DFT results

At the PBE+D3(BJ) level, Sr_{Cs} in ordered Cs0.5K0.5H (R-3m) (1 in 7) (remark: doubtful: the k-mesh, or the interpolation on it, may be too coarse) shows a net spin moment of the cell of 0.042 μB and a largest spin moment on one atom of 0.001 μB.